O solute occupying an interstitial site at a Σ75 (3 -4 0)/(2 -11 10) asymmetric boundary in bcc W, θ = 52.2°, position 106 in the MLIP stability order of 117 sites (most stable = 1), coverage of 0.66 solute atoms per nm²
functional: r2SCAN
remark: not checked against measurements; it moved off that site as it relaxed
energy change on moving the solute from its most stable site in bulk W to this site (negative if bound): -1.15 eV